Calculated properties

## SrCd (Pm-3m)
DFT (PBEsol) results
a-axis lattice constant: 3.980 Å
ρ: 5.269 g/cm3
mean distance to the closest neighbouring atom: 3.447 Å
minimum first-shell distance around Cd: 3.447 Å
d_max from Cd to its first coordination shell: 3.447 Å
experiment: a = 4.011 Å (CsCl type)

## rock-salt KBr (Fm-3m)
GW (G0W0 from PBE) results
calculated bandgap: 7.11 eV
experiment: band gap = 7.4 eV (rock salt, mostly low-temperature values)